Calculated properties

We ran DFT (PBEsol) on Sc4Pt2PdNi [R-3m, #166] (under 8 GPa pressure) and found that its volume is 16.0 Å³ per atom.
We ran HSE06 hybrid DFT on Ag2SnSbSe4 [P2/m, #10] (ε_biax = -3.6% in the (001) plane) and found that its computed band gap is 0.00 eV.
We ran r2SCAN+D3(BJ) on C4H10 [P2_1/c, #14] ((001) biaxial strain, ε_∥ = -3.6%, ε_⊥ = 0) (remark: doubtful: two programs disagree under rVV10) and found that its hole mass (harmonic mean over directions) is 3.278 m_e.
We ran N12 on DyHO2 [P2_1/m, #11] and found that its magnetic moment is 1.25 μB per atom.
When In2NP [P3m1, #156] is calculated with r2SCAN meta-GGA, the volume is 20.3 Å³ per atom.
We ran HSE06 hybrid DFT on SrLaPt2P2 [P-3m1, #164] (ε_biax = -1% in the (0001) plane) and found that its computed band gap is 0.00 eV.
We ran DFT (PBEsol) on Ga2AlPAs2 [Imm2, #44] (ε_biax = -1% in the (010) plane) (remark: doubtful) and found that its mean electronic relative permittivity is 11.35 and its long-wavelength refractive index (mean over directions) is 3.369.
We ran r2SCAN meta-GGA on Fr2PtF5 [P4/mmm] and found that its formation energy is -2.28 eV per atom.
When CO2 [P4_2/mnm, #136] (under 2 GPa pressure) is calculated with SCAN+rVV10, the computed band gap is 7.17 eV.
We ran r2SCAN meta-GGA on Ti4FeAu3 [P4/mmm, #123] (ε_biax = -1.5% in the (110) plane) and found that its lattice constant a is 2.915 Å, its lattice constant c is 14.68 Å, its density is 11.16 g/cm³, its mean distance to the nearest neighbour is 2.698 Å, its shortest distance from Fe to its first shell of neighbours is 2.505 Å and its longest distance from Fe to its first shell of neighbours is 2.562 Å.
We ran PET-MAD-S 1.6 (machine-learned potential) on Mg4Pd2GaAl [P-6, #174] and found that its bulk modulus is 80 GPa.
When TiRuNiSi3 [Pm, #6] is calculated with MACE-MPA-0 (machine-learned potential), the bulk modulus is 164 GPa.
When CaRhCoP2 [I-4m2, #119] (ε_biax = -0.75% in the (100) plane) is calculated with r2SCAN meta-GGA, the density of states within about 0.2 eV of the Fermi level is 0.443 states/eV per atom, the spin polarisation near the Fermi level is 25.68 % and the largest spin moment on one atom is 0.957 μB.
We ran PBEsol+D3 on Tl2Ga2S3Te [Pm, #6] (remark: doubtful: it includes the strain energy of another functional's geometry) and found that its formation energy is -0.36 eV per atom.
We ran DFT-LDA on Fe6AlSi [R-3m] (remark: doubtful: the result may owe much to the strain of another method's geometry) and found that its density of states within about 0.2 eV of the Fermi level is 0.836 states/eV per atom and its spin polarisation near the Fermi level is -28.16 %.
When Cu2CdSnTe4 [Pmm2, #25] is calculated with PET-MAD-S 1.6 (machine-learned potential), the volume is 30.4 Å³ per atom.